Calculated properties

[r2SCAN+rVV10] Mo(110)/w-Al₀.₆₇Sc₀.₃₃N(0001)/Mo(110) capacitor in short circuit, 8 cation planes thick, ordered alloy with zigzag chains of the rarer cation, bcc Mo strained to fit the film, single domain, with In in place of all the outermost cations at its top interface, polarized away from the top interface, at the interface that the polarization points toward (remark: not checked against measurements; an interface reacted): areal density of contacts from the film's Sc to the electrode's Mo = 15.7 per nm², shortest length of contacts from the film's Sc to the electrode's Mo = 2.78 Å, mean length of contacts from the film's Sc to the electrode's Mo = 3.43 Å